Q: What does GGA-PBEsol give for the (10-10) facet of SnTi₂ (P6₃/mmc, #194) (12.2 Å film) (remark: doubtful)?
A: The electronic density of states near the Fermi level (within about 0.2 eV) is 1.097 states/eV per atom.

Task: estimate the GGA-PBEsol result for Ga₅IrSc₃ (P-62m, #189) (remark: doubtful).
Answer: electronic density of states near the Fermi level (within about 0.2 eV) 0.360 states/eV per atom

Q: What does optB86b-vdW give for the (110) facet of Al₅Co₂Ir₂Ni (P2/m, #10) (10.6 Å film)?
A: The electronic density of states near the Fermi level (within about 0.2 eV) is 0.549 states/eV per atom.

Task: estimate the GGA-PBEsol result for the (010) facet of AgPtY (Cmcm, #63) (9.5 Å film).
Answer: electronic density of states near the Fermi level (within about 0.2 eV) 0.451 states/eV per atom

Task: estimate the LDA result for the (110) facet of Al₂Ni₂PtRu (P4mm, #99) (7.9 Å film).
Answer: electronic density of states near the Fermi level (within about 0.2 eV) 0.763 states/eV per atom

Q: What does BLYP give for the (10-10) facet of Al₄Ir₂LaPd (R-3m, #166) (4.9 Å film) (remark: doubtful)?
A: The electronic density of states near the Fermi level (within about 0.2 eV) is 0.505 states/eV per atom.

Task: estimate the TM result for a (100) thin film of AuIn₂Pd₂ (about 11 Å thick (on the ordered crystal's own axes), with Sb for the outermost In).
Answer: electronic density of states near the Fermi level (within about 0.2 eV) 0.414 states/eV per atom

Task: estimate the N12 result for the (11-20) facet of Bi₂NiPt (P-3m1, #164) (4.3 Å film).
Answer: electronic density of states near the Fermi level (within about 0.2 eV) 0.478 states/eV per atom

Task: estimate the r²SCAN result for the (101) surface of Fe5Ir (P4/mmm) (10.7 Å film).
Answer: electronic density of states near the Fermi level (within about 0.2 eV) 0.563 states/eV per atom, degree of spin polarisation around EF -41.97 % and maximum atom-resolved spin moment 3.304 μB

Q: What does HISS+SOC give for the (110) facet of AlLa₃Zn₂ (P4/mmm, #123) (7.8 Å film) (remark: doubtful)?
A: The electronic density of states near the Fermi level (within about 0.2 eV) is 0.584 states/eV per atom.

Task: estimate the r2SCAN+D3(BJ) result for the (100) facet of CaNRhSi (P4/nmm, #129) (7.7 Å film) (remark: doubtful).
Answer: electronic density of states near the Fermi level (within about 0.2 eV) 0.236 states/eV per atom

Task: estimate the GGA-PBEsol result for the (100) surface of SrLa4Pt4 (I4/m) (14.3 Å film).
Answer: electronic density of states near the Fermi level (within about 0.2 eV) 0.619 states/eV per atom